DFT results

compound  case  functional  remark  result
Be–K pair (neutral atoms, isolated)  lowest state found, positive when the dipole vector (− to +) points toward K  scalar-relativistic r2SCAN  -  μ at 1.3 Å separation 5.50 D; μ at 1.4 Å separation 5.86 D; μ at 1.5 Å separation 6.11 D; μ at 1.6 Å separation 6.28 D; μ at 1.8 Å separation 6.85 D; μ at 2 Å separation 6.91 D
gaseous VMe4  -  PBE0-D3(BJ)  -  molecular dipole 0.00 D; energy of the highest occupied molecular orbital -6.35 eV; calculated E_gap (HOMO-LUMO) 4.24 eV; zero-point vibrational correction 359.5 kJ mol⁻¹; entropy at 298 K and standard pressure 414 J/(mol K); harmonic vibrational frequency of the most intense IR band 604 cm-1
gaseous In2C24H42, the dimer of In(C4H7)3 (C4H7 has SMILES C=C([CH2-])C)  from the crystal with space group P21/c, 4 formula units per primitive cell  rev-vdW-DF2  -  total dipole moment μ_tot 1.07 D
gaseous Ti(NMe2)  name: (dimethylamido)titanium  ωB97M-V without VV10//ωB97X-D3(BJ)  a ground state's spin is unsure  μ_tot 0.37 D
Mn–Mo pair (neutral atoms, isolated)  lowest state found, positive when the dipole vector (− to +) points toward Mo  scalar-relativistic r2SCAN  -  μ at 1.2 Å separation 0.61 D; μ at 1.3 Å separation 0.23 D; μ at 1.4 Å separation 0.33 D; μ at 1.5 Å separation 0.44 D; μ at 1.6 Å separation 0.51 D; μ at 1.8 Å separation 0.51 D
gaseous Y(EtCp)3  -  PBE0-D3(BJ)  -  molecular dipole 0.98 D; energy of the highest occupied molecular orbital -5.44 eV; calculated E_gap (HOMO-LUMO) 4.29 eV; zero-point vibrational correction 1104.5 kJ mol⁻¹; entropy at 298 K and standard pressure 660 J/(mol K); harmonic vibrational frequency of the most intense IR band 786 cm-1
gaseous HfCl3(SMe)  -  PBE0-D3(BJ)  -  molecular dipole 1.95 D; energy of the highest occupied molecular orbital -7.76 eV; calculated E_gap (HOMO-LUMO) 5.70 eV; zero-point vibrational correction 111.1 kJ mol⁻¹; entropy at 298 K and standard pressure 434 J/(mol K); harmonic vibrational frequency of the most intense IR band 393 cm-1
gaseous Ti(C7H7)(C5H4Me) (C7H7 has SMILES C1=CC=C[CH-]C=C1)  from the crystal with space group P21/c, 4 formula units per primitive cell, hypothetical packing copied from the Zr analogue  rev-vdW-DF2  -  total dipole moment μ_tot 1.83 D; mean distance between bonded titanium and carbon atoms 2.259 angstrom
an isolated pair of neutral C and Hg atoms  lowest electronic state found, positive if the Hg end is positive  scalar-relativistic r2SCAN  -  μ at 1.1 Å separation 0.20 D; μ at 1.2 Å separation 0.84 D; μ at 1.3 Å separation 1.38 D; μ at 1.4 Å separation 1.81 D; μ at 1.5 Å separation 2.12 D; μ at 1.6 Å separation 2.35 D
gaseous MoO(acac)  name: (acetylacetonato)oxomolybdenum  ωB97M-V without VV10//ωB97X-D3(BJ)  a ground state's spin is unsure  μ_tot 5.12 D
gaseous MoO2(SiH3)(acac)  acac: acetylacetonate  ωB97X-D3(BJ)  a species has a lower, rearranged form  μ_tot 7.55 D
gaseous NCl2Br  name: bromodichloroamine  ωB97M-V without VV10//ωB97X-D3(BJ)  -  μ_tot 0.57 D; mean electronic polarisability at zero frequency 9.47 Å^3
gaseous Te(vinyl)2  name: divinyltellurium  ωB97M-V without VV10//ωB97X-D3(BJ)  -  μ_tot 0.84 D
gaseous In(Me-amd)  Me-amd: N,N'-dimethylacetamidinato  PBE0-D3(BJ)  -  molecular dipole 1.99 D; energy of the highest occupied molecular orbital -5.61 eV; calculated E_gap (HOMO-LUMO) 4.47 eV; zero-point vibrational correction 340.9 kJ mol⁻¹; entropy at 298 K and standard pressure 413 J/(mol K); harmonic vibrational frequency of the most intense IR band 1588 cm-1
gaseous Rh(OAc)3  -  PBE0-D3(BJ)  -  molecular dipole 0.14 D; energy of the highest occupied molecular orbital -7.24 eV; calculated E_gap (HOMO-LUMO) 5.60 eV; zero-point vibrational correction 412.3 kJ mol⁻¹; entropy at 298 K and standard pressure 512 J/(mol K); harmonic vibrational frequency of the most intense IR band 1540 cm-1
gaseous Al(CH3CH(CH3)O)(SiCl2CH3)(CH3)  -  ωB97X-D3(BJ)  -  μ_tot 2.17 D
gaseous Si(CH3)3(N(SiH3)2)  -  ωB97X-D3(BJ)  -  μ_tot 1.26 D
La–Ta pair (neutral atoms, isolated)  lowest state found, positive when the dipole vector (− to +) points toward Ta  scalar-relativistic r2SCAN  -  μ at 0.4 Å separation 0.62 D; μ at 0.45 Å separation -0.85 D; μ at 0.5 Å separation -1.40 D; μ at 0.6 Å separation -2.54 D; μ at 0.7 Å separation -4.50 D; μ at 0.8 Å separation -6.41 D
gaseous NbS2  name: niobium disulfide  ωB97M-V without VV10//ωB97X-D3(BJ)  -  μ_tot 5.57 D
gaseous Rh(allyl)(cod)  cod: 1,5-cyclooctadiene  PBE0-D3(BJ)  -  molecular dipole 0.76 D; energy of the highest occupied molecular orbital -5.81 eV; calculated E_gap (HOMO-LUMO) 4.94 eV; zero-point vibrational correction 664.0 kJ mol⁻¹; entropy at 298 K and standard pressure 444 J/(mol K); harmonic vibrational frequency of the most intense IR band 3011 cm-1
gaseous MoO2(SiF2I)I  -  ωB97X-D3(BJ)  a species has a lower, rearranged form  μ_tot 2.49 D
S–Mn pair (neutral atoms, isolated)  lowest state found, positive when the dipole vector (− to +) points toward Mn  scalar-relativistic r2SCAN  -  μ at 1.8 Å separation 4.20 D
F–Re pair (neutral atoms, isolated)  lowest state found, positive when the dipole vector (− to +) points toward Re  scalar-relativistic r2SCAN  -  μ at 1.1 Å separation -2.54 D; μ at 1.2 Å separation -1.80 D; μ at 1.3 Å separation -1.13 D; μ at 1.4 Å separation -0.79 D; μ at 1.5 Å separation -0.14 D; μ at 1.6 Å separation 0.58 D
gaseous AlMeCl2(PMe3)  -  PBE0-D3(BJ)  -  molecular dipole 6.93 D; energy of the highest occupied molecular orbital -7.47 eV; calculated E_gap (HOMO-LUMO) 6.87 eV; zero-point vibrational correction 402.9 kJ mol⁻¹; entropy at 298 K and standard pressure 491 J/(mol K); harmonic vibrational frequency of the most intense IR band 661 cm-1
an isolated pair of neutral N and Ir atoms  lowest electronic state found, positive if the Ir end is positive  scalar-relativistic r2SCAN  -  μ at 1.1 Å separation -1.62 D; μ at 1.2 Å separation -0.75 D; μ at 1.3 Å separation -0.01 D; μ at 1.4 Å separation 0.60 D; μ at 1.5 Å separation 1.10 D
gaseous MoCl5Br  -  PBE0-D3(BJ)  -  molecular dipole 0.44 D; energy of the highest occupied molecular orbital -8.78 eV; calculated E_gap (HOMO-LUMO) 3.01 eV; zero-point vibrational correction 19.9 kJ mol⁻¹; entropy at 298 K and standard pressure 437 J/(mol K); harmonic vibrational frequency of the most intense IR band 391 cm-1
V–Tc pair (neutral atoms, isolated)  lowest state found, positive when the dipole vector (− to +) points toward Tc  scalar-relativistic r2SCAN  -  μ at 1.2 Å separation -1.51 D; μ at 1.3 Å separation -1.04 D; μ at 1.4 Å separation -0.81 D; μ at 1.5 Å separation -0.67 D; μ at 1.6 Å separation -0.57 D
gaseous Si(NHiPr)(OMe)3  -  PBE0-D3(BJ)  -  molecular dipole 0.97 D; energy of the highest occupied molecular orbital -6.83 eV; calculated E_gap (HOMO-LUMO) 6.62 eV; zero-point vibrational correction 630.5 kJ mol⁻¹; entropy at 298 K and standard pressure 539 J/(mol K); harmonic vibrational frequency of the most intense IR band 1150 cm-1
gaseous Ti(C5H4SiMe3)(C7H7) (C5H4SiMe3 has SMILES C[Si](C)(C)c1cc[cH-]c1, C7H7 has SMILES C1=CC=C[CH-]C=C1)  from the crystal with space group P21/c, 4 formula units per primitive cell, hypothetical packing copied from the Zr analogue  rev-vdW-DF2  -  total dipole moment μ_tot 1.61 D; lowest harmonic vibrational frequency 22 cm-1; mean distance between bonded titanium and carbon atoms 2.260 angstrom
gaseous Hf(NH2)4  -  PBE0-D3(BJ)  -  molecular dipole 0.01 D; energy of the highest occupied molecular orbital -6.82 eV; calculated E_gap (HOMO-LUMO) 6.36 eV; zero-point vibrational correction 256.9 kJ mol⁻¹; entropy at 298 K and standard pressure 409 J/(mol K); harmonic vibrational frequency of the most intense IR band 614 cm-1
gaseous GaMe2Br  name: bromodimethylgallium  ωB97M-V without VV10//ωB97X-D3(BJ)  -  μ_tot 2.90 D
an isolated pair of neutral He and Sr atoms  lowest electronic state found, positive if the Sr end is positive  scalar-relativistic r2SCAN  -  μ at 2.2 Å separation -2.37 D; μ at 2.4 Å separation -2.29 D; μ at 2.6 Å separation -2.07 D; μ at 2.8 Å separation -1.79 D; μ at 3 Å separation -1.49 D; μ at 3.25 Å separation -1.14 D